Calculated properties

[r2SCAN with HSE06's shift] amorphous Sb38As24Se33S5 (remark: a learned potential made the glass; this method failed a lab check: Tauc gap, between like materials): theoretical Tauc gap = 0.916 eV